Calculated properties

Al₆As₅Sb (space group P3m1), neutral As interstitial (Asᵢ), 36-atom cell by revPBE+D3(BJ) → calculated maximum gap around the Fermi energy 0.345 eV, calculated energy gap between occupied and unoccupied states 0.000 eV
LiNaCs₄Sb₂Cl₁₂ (space group I4/mmm) by GGA-PBE → hole effective mass (harmonic mean over directions) 0.341 m_0
fluorite-type CoSi2 (space group Fm-3m), As substituting for Si, 1 in 16 by GGA-PBE (remark: doubtful: it includes the strain energy of another functional's geometry) → substitution energy 0.8 eV
Al₂TeS, ultrathin sheet by DFT-LDA → effective mass of electrons 0.45 m_0